Simulation summary

| Compound | Space group | System | Method | Remark | Result |
|---|---|---|---|---|---|
| diamond cubic Si | Fd-3m | Au on Si's site next to interstitial Fe, charge +1, spin 1, about Cs symmetry, nucleus: Si with 4 Si at 2.35 to 2.41 Å and 1 Fe at 2.66 Å, 2.66 Å from the atom with the most spin | PBEsol on HSE06 geometries | another electronic state than HSE06's; may be spin-contaminated; the isotropic part lacks core polarization | isotropic ²⁹Si hyperfine coupling a -3.94 MHz; axial ²⁹Si hyperfine coupling b (A∥ = a + 2b) -1.60 MHz |
| cleavage of the Si–O bond by aqueous F⁻ in the Si(OH)2F-OSi(OH)3 cluster model of SiO2 | - | cluster-continuum, 1 added explicit waters, etchant at 1 M, addition–elimination via an adduct | ωB97M-V/C-PCM//B3LYP-D4 | this method missed its lab check; the change with temperature is unreliable; with so few waters the barrier may be far off | log10 of the Eyring rate per bond in s⁻¹ (80 °C, 1 mol/L of etchant) 3.0 |
| substitutional Sc on one Al site 5.4 Å below the Al-terminated Al3Ti(110) surface | - | - | rev-vdW-DF2 | this method missed its lab check on pure metals | substitution energy (Sc taken from solid Sc, Al returned to solid Al) 0.99 eV |
| non-crystalline Ga-Zn oxide of metal composition Ga:Zn = 1:2 | - | 24 Ga atoms, non-defective cell, melt-quench realization 6 | LAK on r2SCAN geometries | such values missed their lab check; a learned potential made the glass | mean size of the quadrupole coupling C_Q of ⁷¹Ga (over all) 15.7 MHz; mean size of the quadrupole coupling C_Q of ⁷¹Ga (over the 20 bonded to 4 O) 15.4 MHz; mean size of the quadrupole coupling C_Q of ⁷¹Ga (over the 4 bonded to 5 O) 17.4 MHz |
| α-quartz SiO2 | P3221 | Ga on Si's site next to interstitial H, in its lowest form at each charge | HSE06 hybrid DFT | the pair may not be bound; not checked against measurements | lowest principal value of the elastic dipole (positive if it expands the crystal) (charge -2, Fermi level at the valence band top) 1.6 eV; middle principal value of the elastic dipole (positive if it expands the crystal) (charge -2, Fermi level at the valence band top) 4.3 eV; highest principal value of the elastic dipole (positive if it expands the crystal) (charge -2, Fermi level at the valence band top) 7.1 eV |
| SiH(NMe2)3 adsorbed on fluorinated bixbyite In2O3(111), with 3.4 bridging F per nm² | - | coverage 0.56 per nm², reacted: split into SiC6H18N3F (with F from the surface, unbound) and H (on O), 1 Si-H bond opened | RPBE-D3//r2SCAN+rVV10 | not checked against measurements; electrons probably enter the slab's conduction band, so it's sensitive to the cell and method; other products may be lower | reactive adsorption energy from the gas (negative if exothermic) -2.24 eV |
| monoclinic HfO2 | P21/c | W on Hf's site next to a vacancy of O, on the O site with 4 Hf neighbours at a mean 2.20 Å, net spin 2 μB at charge 0 and 3 μB at charge -1, in a metastable form at charge -1 | HISS | such values missed their lab check | vertical photoionization energy (electron release from charge -1) 1.51 eV |
| chlorinated α-Al2O3(0001), with 5.1 terminal Cl and 5.1 bridging OH per nm² | - | reaction O-H* + Ta(NMe2)5 → O-Ta(NMe2)4* + HNMe2 (first ligand exchange), 1.37 nm² cell | r2SCAN+rVV10 | this method missed its lab check on barriers; a higher saddle may lie on the way | activation barrier (from an intermediate) 4.16 eV; transition-state energy (relative to the separated reactants) 1.54 eV; reverse barrier (from an intermediate) 3.19 eV |
| Ni adatom on Pd(111) | - | - | GGA-PBEsol | - | distance to the nearest Pd atom (at the easiest hop's saddle) 2.32 Å; height above the clean surface's outermost atom (at the easiest hop's saddle) 1.71 Å; Bader charge (at the easiest hop's saddle) 0.28 e; magnitude of its Hirshfeld spin moment (at the easiest hop's saddle) 1.07 μB |
| non-crystalline In-Zn oxide of metal composition In:Zn = 2:1 | - | O atom (bonded to 4 In and 1 Zn; to 3 In and 1 Zn without the defect; 3.10 Å from the defect) at an O vacancy (charge 0; the missing O was bonded to 3 In and 1 Zn; nearest metals In at 1.6 Å, Zn at 1.8 Å, In at 2.0 Å, In at 2.9 Å and In at 3.7 Å) | r2SCAN meta-GGA | such values missed their lab check; a learned potential made the glass; includes a lasting rearrangement of the glass | quadrupole coupling C_Q of ¹⁷O 1.29 MHz; field-gradient asymmetry η 0.34 |
| a single Na adatom on Ir(100) | - | - | GGA-PBEsol | the same calculation in r2SCAN+rVV10 missed its lab check on barriers | hopping diffusion barrier in the easiest direction 0.136 eV |
| 4H-SiC | - | Pd at the Si position, 4H polytype, charge +1, spin 1/2, on the hexagonal site of Si, about C3v symmetry, nucleus: C with 3 Si at 1.86 Å and 1 Pd at 2.09 Å, with the most spin | r2SCAN on HSE06 geometries | in a test radical the isotropic part was over 25% off the all-electron value | isotropic ¹³C hyperfine coupling a 70.9 MHz; axial ¹³C hyperfine coupling b (A∥ = a + 2b) 33.1 MHz |